{"compound": "AlGaHgSeTe3", "space_group": "P1", "method": "PET-OMAD-S (machine-learned potential)", "remark": "without LO-TO splitting", "highest phonon wavenumber at q = 0 (without LO–TO splitting) [cm⁻¹]": 341}